Simulation summary

## Hg knocked out of GaSb at −1% strain
PBEsol results
defect-pair relaxation volume V_rel: -14.9 Å3